BeZn$_2$STe$_2$ (P6$_3$mc); GGA-PBEsol; θ$_D$^el 281.3 K
NaY$_2$AgSe$_4$ (P2/m); GGA-PBEsol; θ$_D$^el 234.9 K
InGa$_5$P$_5$Sb (P3m1), (0001) plane strained biaxially by +1.2%; GFN1-xTB (tight binding); min. optical phonon freq. at Γ (imag. as negative) 28.44 1/cm
CsH$_2$PO$_3$S (Cm); HSE; theoretical lowest direct bandgap 5.891 eV
Ga2Al3Sb5 (Imm2); r²SCAN; bulk modulus 55 GPa
Ni$_7$Ag (Fm-3m); r2SCAN-L; net spin moment 0.50 μB/atom
Sn$_3$GeS$_2$Se$_6$ (P3m1), uniaxial strain ε = +2.4% along [1-100]; optB88-vdW (remark: without LO-TO splitting); highest Γ-point phonon frequency 292 1/cm
Ti$_2$IrAg (P4/mmm); MACE-MPA-0 (machine-learned potential); min. optical phonon freq. at Γ (imag. as negative) -72.21 1/cm